Computed values

Q: What does transition-state theory on r²SCAN+rVV10 give for the reaction Si-O + H2O → Si-OH + H-O of one molecule with one Si-O bond in amorphous SiO2 (at one 1.65 Å bond picked for a low product, with the attacked Si bonded to 4 O, and the leaving O to 2 Si at an angle of 157° to the bond) (remark: not checked against measurements; a learned potential made the glass; may be several orders of magnitude too high; no tunnelling or back reaction)?
A: The log10 of the rate constant in s⁻¹ from the pre-reaction complex at 25 °C is 6.6 and the log10 per-bond rate (s⁻¹, equilibrated with 1 bar of gas, 25 °C) is -1.4.

Task: estimate the B3LYP-D4/C-PCM result for water-induced rupture of the Ge–Ge bond in the model SiGe cluster Ge(SiH3)2(OH)-GeH3 in aqueous medium (3 further explicit waters, in pure water, associative path) (remark: this method missed its lab check; ωB97M-V's barriers for Ge and SiGe are far above those from measured etch rates).
Answer: Gibbs free energy rise ΔG (25 °C, between the two barrier-defining points of ωB97M-V) 149.9 kJ/mol

Task: estimate the transition-state theory on ωB97M-V//r²SCAN+rVV10 result for the reaction O-H* + MoCp2H2 → O-MoH2(C5H5)* + CpH (MoCp2H2 = bis(cyclopentadienyl)dihydridomolybdenum) at a full inhibitor layer of acetic acid (bound by AcOH + OH* → C2H3O2* + H2O; 5.4 per nm²), less one molecule per cell, on OH-terminated amorphous Al2O3 (7.2 OH nm⁻²) (1.11 nm² cell, gas at 10 Pa) (remark: not checked against measurements; a higher saddle may lie on the way; an unconfirmed saddle; one patch of a glass that a learned potential made; the reference layer relaxed to a lower form; the slab has a lower form; with estimated vibrations).
Answer: log10[k(250 °C)/s⁻¹] for the adsorbed precursor state reacting -27.3

Task: estimate the DFT (r2SCAN) result for copper atom replacing rhodium at the Σ3 [1-10](112) symmetric tilt grain boundary in RhAl of CsCl type (one solute atom per 0.87 nm²) (remark: not checked against measurements).
Answer: E_seg,min (from a substitutional site in bulk RhAl, negative if bound) -0.75 eV

Q: What does r²SCAN+rVV10 give for the etch step (*Ge)2(*GeF)SiF + F(g) → (*Ge)2SiF2 + *GeF• (F• breaking the Si-Ge dimer bond, from the Si side) on Si0.5Ge0.5(100)-(2×1) surface, each dimer atom capped by one F (at a site where one Si atom starts bonded to F at 1.59, Ge at 2.38, Ge at 2.39, Ge at 2.46 Å, 1.22 nm² cell) (remark: not checked against measurements; one random arrangement of the alloy)?
A: The reaction energy from the separated reactants to the product is -4.49 eV.

Q: What does transition-state theory with Eckart tunneling on ωB97M-V//ωB97X-D3(BJ) give for the vapor-phase ligand metathesis of SiH2Cl2 with SiH2I2 giving SiHCl2I and SiH3I (remark: not checked against measurements)?
A: The log10 of the per-collision reaction probability at 100 °C in the high-pressure limit is -29.8, the log10 of the per-collision reaction probability at 200 °C in the high-pressure limit is -24.6, the log10 of the per-collision reaction probability at 300 °C in the high-pressure limit is -21.2 and the log10 of the per-collision reaction probability at 400 °C in the high-pressure limit is -18.8.

Task: estimate the r²SCAN+rVV10 result for the reaction Ta-N + H2O → Ta-OH + H-N of one molecule with one Ta-N bond in amorphous Ta3N5 (at one 2.09 Å bond picked as typical, with the attacked Ta bonded to 5 N, and the leaving N to 4 Ta at angles of 97°, 99° and 148° to the bond, in the product) (remark: a learned potential made the glass; other bonds change too; the attacked bond doesn't fully break).
Answer: net Bader charge of the tantalum atom under attack 2.61 e, leaving N Bader charge -1.63 e, Bader charge of the oxygen from the molecule -1.31 e and net atomic charge of the transferred H from Bader analysis 0.48 e

Task: estimate the CCSD(T)//ωB97X-D3(BJ) result for the CF2CN⁻ + CF3⁺ ion-pair channel of gas-phase C2F5CN under electron impact (parent molecule: pentafluoropropionitrile) (remark: not checked against measurements).
Answer: minimum energy thermochemically required for the reaction at 0 K 10.85 eV

Task: estimate the rev-vdW-DF2//r²SCAN+rVV10 result for tetrakis(ethylmethylamido)hafnium adsorbed on amorphous MoO3 slab with a surface OH density of 4.1 per nm², modeling the native oxide on molybdenum (1.46 nm² cell) (remark: not checked against measurements; an electron probably moves on adsorption; one patch of a glass that a learned potential made).
Answer: energy change on adsorption of the intact molecule (negative if bound) -1.84 eV

Task: estimate the r²SCAN+rVV10 result for a vacuum-separated HfO2 (101) slab containing 6 cation planes and constructed from the tetragonal structure (space group P42/nmc) (indexed on a 3.6 × 3.6 × 5.2 Å cell, bare, doped with 1 Ta for Hf and 1 N for O per 45 Å² cell, dopants in the second cation layer) (remark: not checked against measurements; includes the doped film's leaving its phase; the k-mesh can miss a band edge).
Answer: ionization potential (IP) at the face nearest the dopants 4.65 eV, ionisation energy of the far face 7.25 eV, surface electron affinity on the side of the slab closer to the dopants 2.46 eV, χ (surface far from the dopants) 5.06 eV and computed energy band gap (counting any surface states) 2.2 eV

Task: estimate the ωB97M-V/C-PCM//B3LYP-D4 result for the wet-etch step in which HCl in water breaks the In-P bond of the InP cluster model InCl2(H2O)-PH2 (3 further explicit waters, etchant at 1 mol/L, its parts already together, a path on which the metal first binds the new group) (remark: this method missed its lab check; the metal has fewer neighbors than in many solids, so may react far more easily than its film; the metal may hold too few waters; ωB97M-V's barriers on metals are below measured ones).
Answer: largest free energy barrier at 25 °C measured from the reactants or any preceding minimum 45.3 kJ/mol and log10 of the pseudo-first-order Eyring rate constant per bond in s⁻¹ at 25 °C and 1 mol/L preassociated etchant 4.9

Q: What does r²SCAN-D4//ωB97X-D3(BJ) give for the gas-phase dissociation InCl(OH) → InCl + OH (remark: not checked against measurements)?
A: The D_0 is 1.74 eV.

Q: What does HSE06 on r²SCAN geometries give for a Zn atom (bonded to 4 O; 3.37 Å from the defect) at interstitial H (charge -1; as a hydroxyl; nearest metals In at 2.6 Å, Zn at 2.6 Å, Ga at 2.7 Å, In at 2.7 Å and In at 2.7 Å) in amorphous-phase InGaZnO4 (remark: such values missed their lab check; a learned potential made the glass; metals trap two of the electrons, and in HSE06 such forms are almost never as stable as charge +1)?
A: The ⁶⁷Zn quadrupolar coupling constant C_Q is -13.7 MHz.

Q: What does PBE0-D3(BJ) give for gaseous [InBr3]2?
A: The dipole moment is 0.01 D, the E(HOMO) is -8.73 eV, the computed frontier orbital energy gap is 5.67 eV, the ZPVE is 13.5 kJ/mol, the S°_298 is 557 J/(mol K) and the strongest IR band position (harmonic) is 292 cm⁻¹.

Q: What does DFT (r2SCAN) give for C on As's site next to a vacancy of As in zinc-blende GaAs (F-43m) (in its lowest form at each charge)?
A: The V_rel (q = +2, EF = VBM) is -5.3 Å3, the relaxation volume ΔV_rel of the +2 charge state, Fermi energy at the conduction band edge is 30.1 Å3, the (dE_f/dε_∥)_min over orientations, (001) biaxial strain, tension positive, q = +2, EF = E_VBM is -4 meV/%, the biaxial strain coefficient of the defect formation energy ((001) plane, tensile positive), highest value over all orientations, charge state +2, Fermi energy at the valence-band edge is 44 meV/%, the strain derivative of the defect formation energy for uniaxial stress along [110] (tensile strain positive), charge state +2, EF at the VBM, minimum over defect orientations is -22 meV/% and the max ∂E_form/∂ε for [110] uniaxial stress, tension positive, maximum taken over orientations, charge state q = +2, εF = VBM is 24 meV/%.

Task: estimate the HISS result for an O vacancy near the interface of La-doped HfO2/SiO2 on Si(001) (0.2 Å into the amorphous HfO2 from interface 2, the first interface of SiO2 with HfO2) (remark: one site in one model; one charge is only metastable; includes a wider rearrangement of the stack; a lower structure may be missing; the same calculation in HSE06 missed its lab check).
Answer: (+2/+1) charge transition level above the Si VBM 2.59 eV and (+2/0) charge transition level above the Si VBM 1.85 eV

Q: What does HSE06 + Boltzmann transport with a constant mean free path give for ThCr2Si2-type SrPd2Sb2 (r2SCAN structure) (remark: not checked against measurements)?
A: The orbital MR (B ⊥ I, Bλ = 100 T nm, three-axis average) is 0.74 %, the orbital MR (B ⊥ I, Bλ = 1000 T nm, three-axis average) is 23 %, the orbital Δρ/ρ (B ∥ I, three-axis average, Bℓ = 100 T nm) is 0.22 % and the orbital Δρ/ρ (B ∥ I, three-axis average, Bℓ = 1000 T nm) is 8.3 %.

Q: What does HSE06 ΔSCF on r²SCAN geometries give for the O atom (of those within 4 Å) whose 1s level changes most at an O vacancy (charge +2) in amorphous In-Zn mixed oxide with a molar In-to-Zn ratio of 1:5 (remark: not checked against measurements; a learned potential made the glass; some sites include a lasting rearrangement of the glass)?
A: The 1σ of the O 1s CLS (N = 8 sites) is 0.53 eV.

Task: estimate the r²SCAN+rVV10 result for the ligand transfer F* + SiCl4 → Cl* + SiFCl3, which hands Cl to the added Al atom (originally bonded to 5 F) on α-AlF3(01-12) + 1 AlF3 (1.92 nm² cell) (remark: the product has a lower form).
Answer: d_Cl-Al (new bond, product) 2.06 Å

Task: estimate the HSE06 (partly with r²SCAN force constants) + T-matrix and Boltzmann transport result for an aluminum-on-gallium substitution in α-Ga2O3 (R-3c, no. 167) (neutral, 1e20 defects/cm³, averaged over directions) (remark: the same calculation in r2SCAN missed its lab check).
Answer: lattice contribution to thermal conductivity at 300 K including boundary scattering with Lb = 20 nm 5.53 W/m·K, lattice contribution to thermal conductivity at 300 K including boundary scattering with Lb = 100 nm 8.41 W/m·K and lattice contribution to thermal conductivity at 300 K including boundary scattering with Lb = 1000 nm 12.2 W/m·K

Q: What does B2GP-PLYP-D3(BJ)//ωB97X-D3(BJ) give for the dipolar dissociation (DD) channel e⁻ + RuOF3 → F⁻ + [RuOF2]⁺ + e⁻ (gas phase) (remark: not checked against measurements; a ground state's spin is unsure)?
A: The minimum energy thermochemically required for the reaction at 0 K is 10.43 eV.

Q: What does RPBE give for P at the Rh(111)/TiN(111) coincidence interface with N-terminated TiN (one solute atom per 1.00 nm², matched at 16:13 surface cells, rotated by 13.9°, TiN strained by -0.4% and -0.4%) (remark: the same calculation in r2SCAN missed its lab check; an idealized interface, with no sites tried inside the TiN)?
A: The Rice-Wang ΔW_sep per solute, solute retained on the cleaved Rh surface (< 0 embrittling) is -0.70 eV.

Q: What does ωB97M-V//ωB97X-D3(BJ) give for the gas-phase dissociative ionization e⁻ + Ir(MeCp)(cod) → Ir(MeCp) + cod⁺ + 2 e⁻ (cod: 1,5-cyclooctadiene) (remark: not checked against measurements)?
A: The minimum energy thermochemically required for the reaction at 0 K is 13.75 eV.

Task: estimate the LC-ωPBE-D3(BJ)/SMD//B3LYP-D4 result for the aqueous cleavage of the Si-N bond of Si(OH)2-NH in the ring Si(OH)2NH(SiH2NH)2 (a cluster model of silicon nitride) by HF with H3O⁺ (3 further explicit waters, etchant at 1 mol/L, its parts already together, associative path) (remark: this method missed its lab check).
Answer: ΔG(separated reactants → reactant complex) at 25 °C 6.1 kJ/mol, Gibbs free energy of the first transition state (Si-F bond formation) relative to the separated reactants at 25 °C 23.3 kJ/mol, relative free energy ΔG of the adduct IM1 at 25 °C (separated reactants taken as zero) -19.0 kJ/mol, relative Gibbs energy of TS2 (hydrogen transfer, 25 °C, separated reactants as zero) -16.1 kJ/mol, Gibbs free energy of the second intermediate (adduct) relative to the separated reactants at 25 °C -29.8 kJ/mol and product-complex free energy at 25 °C, referenced to the free reactants -78.8 kJ/mol

Q: What does DFT (r2SCAN) give for the tungsten interstitial in wurtzite GaN (net spin 0 μB at charge +4 and 1 μB at charge +3, in a metastable form at charge +3) (remark: such values missed their lab check)?
A: The E_rel (q = +4, from the q = +3 geometry) is 0.83 eV, the Huang-Rhys parameter for charge state +4, from the relaxed geometry of charge state +3 is 33, the effective phonon energy ħΩ in charge state +4, along the +4/+3 configuration coordinate is 22 meV, the E_rel (q = +3, from the q = +4 geometry) is 0.83 eV, the Huang-Rhys parameter for charge state +3, from the relaxed geometry of charge state +4 is 34 and the effective phonon energy ħΩ in charge state +3, along the +4/+3 configuration coordinate is 21 meV.

Task: estimate the DFT (PBEsol) result for the band of the O-H stretch of weakly hydrogen-bonded OH bonded to Hf (one mode per cell) at the reacting site after the step Mo(CO)6 → Mo(CO)5* + CO on HfO2(-111) (monoclinic, hydroxylated, terminal OH 2.3/nm², bridging OH 2.3/nm²) (1.3 nm² cell) (remark: not checked against measurements; the product may have lower forms; rough, from few k-points).
Answer: infrared band strength per cell, summed over the two in-plane axes 13 km/mol

Q: What does ωB97X-D3(BJ) give for PtCl2(CO)2 + SiCl2 → Pt(SiCl3)Cl(CO)2 (insertion, gas phase)?
A: The ΔSr(T = 298 K, P = 1 bar) is -170.6 J/(mol K) and the ZPE contribution to the enthalpy of reaction is 5.5 kJ/mol.

Q: What does DFT (r2SCAN) give for the hydrogen interstitial neighboring the selenium vacancy in 2H-WSe2 (2H polytype, at the measured lattice, charge +1, C3v symmetry, local vibrational mode: the highest of 2)?
A: The H→D isotope shift of the defect's harmonic vibrational frequency is -304.3 cm⁻¹ and the H/D wavenumber ratio in the harmonic approximation on deuteration of the defect is 1.411.

Q: What does DFT (r2SCAN) give for Cl trapped at a vacancy of Ni in NiAl (Pm-3m) (Cl next to 8 Al and 6 Ni)?
A: The Bader charge on Cl is -1.20 e and the Cl Bader volume is 17.7 Å3.

Task: estimate the r²SCAN on r²SCAN+rVV10 geometries result for W-site-doped 2H-WSe2 (P63/mmc) with an atomic ratio Nb/(W + Nb) of 2% (3.2×10²⁰ cm⁻³) (bulk layered crystal, periodic array of neutral dopants, at the undoped r2SCAN+rVV10 lattice, no spin-orbit coupling) (remark: the same calculation in HSE06 missed its lab check).
Answer: computed energy gap change due to doping, between the band edges of host character -0.023 eV

Task: estimate the RPBE//rev-vdW-DF2 result for HBr on the (321) surface of molybdenum (remark: the same calculation in rev-vdW-DF2 missed its lab check).
Answer: E_ads (negative if bound) -0.11 eV

Q: What does ωB97M-V//ωB97X-D3(BJ) give for the gas-phase dissociation InEt2(hmds) → InEt2 + hmds (hmds: bis(trimethylsilyl)amido) (remark: not checked against measurements)?
A: The D_0 is 3.71 eV.